Computed values

Sn4AlLi3La2 [P-4m2] by HSE => electronic density of states near the Fermi level (within about 0.2 eV) 0.097 states/eV per atom